First-principles data

Calculations on Nb5Ru6Cu (Immm) with DFT-r2SCAN yield an imaginary part of the interband dielectric function at 3 eV of 30 and an imaginary part of the interband dielectric function at 5 eV of 15.
With DFT-r2SCAN, we obtain for La3Zn3In2 (Cmcm) an imaginary part of the interband dielectric function at 0.5 eV of 63, an imaginary part of the interband dielectric function at 0.75 eV of 43, an imaginary part of the interband dielectric function at 1 eV of 31, an imaginary part of the interband dielectric function at 1.25 eV of 30, an imaginary part of the interband dielectric function at 1.5 eV of 28 and an imaginary part of the interband dielectric function at 2 eV of 22.
Calculations on CaIrSi3 (I4mm) with DFT-r2SCAN yield an imaginary part of the interband dielectric function at 0.5 eV of 63, an imaginary part of the interband dielectric function at 0.75 eV of 56, an imaginary part of the interband dielectric function at 1 eV of 36, an imaginary part of the interband dielectric function at 1.25 eV of 30, an imaginary part of the interband dielectric function at 1.5 eV of 35 and an imaginary part of the interband dielectric function at 2 eV of 18.
With DFT-r2SCAN, we obtain for Rh2B (Pnma) an imaginary part of the interband dielectric function at 3 eV of 15 and an imaginary part of the interband dielectric function at 5 eV of 8.8.
Calculations on ZrNiRhAl (F-43m) with DFT-r2SCAN yield an imaginary part of the interband dielectric function at 3 eV of 18 and an imaginary part of the interband dielectric function at 5 eV of 13.
With DFT-r2SCAN, we obtain for LaRhPt4 (Cmmm) an imaginary part of the interband dielectric function at 3 eV of 15 and an imaginary part of the interband dielectric function at 5 eV of 7.7.
With DFT-r2SCAN, we obtain for ScVSi (P4/nmm) an imaginary part of the interband dielectric function at 0.5 eV of 24, an imaginary part of the interband dielectric function at 0.75 eV of 22, an imaginary part of the interband dielectric function at 1 eV of 22, an imaginary part of the interband dielectric function at 1.25 eV of 28, an imaginary part of the interband dielectric function at 1.5 eV of 27 and an imaginary part of the interband dielectric function at 2 eV of 22.
With DFT-r2SCAN, we obtain for Li2Pd3B (P4332) an imaginary part of the interband dielectric function at 0.5 eV of 87, an imaginary part of the interband dielectric function at 0.75 eV of 62, an imaginary part of the interband dielectric function at 1 eV of 34, an imaginary part of the interband dielectric function at 1.25 eV of 23, an imaginary part of the interband dielectric function at 1.5 eV of 23 and an imaginary part of the interband dielectric function at 2 eV of 17.
With DFT-r2SCAN, we obtain for Y2PtZn (Amm2) an imaginary part of the interband dielectric function at 3 eV of 6.6 and an imaginary part of the interband dielectric function at 5 eV of 6.9.
Calculations on SrNbV2O8 (P-3m1) with r²SCAN+U yield an imaginary part of the interband dielectric function at 3 eV of 0.54 and an imaginary part of the interband dielectric function at 5 eV of 5.7.
With DFT-r2SCAN, we obtain for Ti3V2Zn (P4/mmm) an imaginary part of the interband dielectric function at 3 eV of 19 and an imaginary part of the interband dielectric function at 5 eV of 7.3.
With DFT-r2SCAN, we obtain for YAgGa (P-6m2) an imaginary part of the interband dielectric function at 3 eV of 8.0 and an imaginary part of the interband dielectric function at 5 eV of 8.6.
Calculations on Pt2Mo-type VNi2 (Immm) with DFT-r2SCAN yield an imaginary part of the interband dielectric function at 0.5 eV of 35, an imaginary part of the interband dielectric function at 0.75 eV of 34, an imaginary part of the interband dielectric function at 1 eV of 33, an imaginary part of the interband dielectric function at 1.25 eV of 35, an imaginary part of the interband dielectric function at 1.5 eV of 37 and an imaginary part of the interband dielectric function at 2 eV of 35.
Calculations on LaAgZnGe2 (I-4m2) with DFT-r2SCAN yield an imaginary part of the interband dielectric function at 3 eV of 17 and an imaginary part of the interband dielectric function at 5 eV of 9.3.
With DFT-r2SCAN, we obtain for LaNiRhIn (Pmma) an imaginary part of the interband dielectric function at 0.5 eV of 50, an imaginary part of the interband dielectric function at 0.75 eV of 43, an imaginary part of the interband dielectric function at 1 eV of 37, an imaginary part of the interband dielectric function at 1.25 eV of 31, an imaginary part of the interband dielectric function at 1.5 eV of 23 and an imaginary part of the interband dielectric function at 2 eV of 15.
Calculations on YCo3Zn2 (P6/mmm) with DFT-r2SCAN yield an imaginary part of the interband dielectric function at 0.5 eV of 45, an imaginary part of the interband dielectric function at 0.75 eV of 48, an imaginary part of the interband dielectric function at 1 eV of 45, an imaginary part of the interband dielectric function at 1.25 eV of 28, an imaginary part of the interband dielectric function at 1.5 eV of 22 and an imaginary part of the interband dielectric function at 2 eV of 18.
With DFT-r2SCAN, we obtain for La2Ir2Ga3 (C2/m) an imaginary part of the interband dielectric function at 0.5 eV of 44, an imaginary part of the interband dielectric function at 0.75 eV of 36, an imaginary part of the interband dielectric function at 1 eV of 31, an imaginary part of the interband dielectric function at 1.25 eV of 24, an imaginary part of the interband dielectric function at 1.5 eV of 19 and an imaginary part of the interband dielectric function at 2 eV of 16.
Calculations on Ca2PtGa3 (P63/mmc) with DFT-r2SCAN yield an imaginary part of the interband dielectric function at 3 eV of 16 and an imaginary part of the interband dielectric function at 5 eV of 7.4.
With DFT-r2SCAN, we obtain for ZrIrAs (Imm2) an imaginary part of the interband dielectric function at 0.5 eV of 46, an imaginary part of the interband dielectric function at 0.75 eV of 31, an imaginary part of the interband dielectric function at 1 eV of 24, an imaginary part of the interband dielectric function at 1.25 eV of 22, an imaginary part of the interband dielectric function at 1.5 eV of 16 and an imaginary part of the interband dielectric function at 2 eV of 17.
With DFT-r2SCAN, we obtain for V4W3Ru (Pmmm) an imaginary part of the interband dielectric function at 3 eV of 24 and an imaginary part of the interband dielectric function at 5 eV of 17.
With DFT-r2SCAN, we obtain for Ag4InP10 (R3m) an imaginary part of the interband dielectric function at 3 eV of 8.9 and an imaginary part of the interband dielectric function at 5 eV of 12.
With DFT-r2SCAN, we obtain for TaVGaC (P-3m1) an imaginary part of the interband dielectric function at 0.5 eV of 43, an imaginary part of the interband dielectric function at 0.75 eV of 23, an imaginary part of the interband dielectric function at 1 eV of 28, an imaginary part of the interband dielectric function at 1.25 eV of 27, an imaginary part of the interband dielectric function at 1.5 eV of 23 and an imaginary part of the interband dielectric function at 2 eV of 19.
With DFT-r2SCAN, we obtain for Co2FeGa (Fm-3m) an imaginary part of the interband dielectric function at 3 eV of 15 and an imaginary part of the interband dielectric function at 5 eV of 6.2.
With DFT-r2SCAN, we obtain for Am2CrGa6 (Fm-3m) an imaginary part of the interband dielectric function at 3 eV of 16 and an imaginary part of the interband dielectric function at 5 eV of 9.6.